| Compound | Case | Method | Valence band maximum below the vacuum level [eV] |
|---|---|---|---|
| SbI3 | sheet, -1.6% biaxial strain in its plane | HSE06@PBE | 6.47 |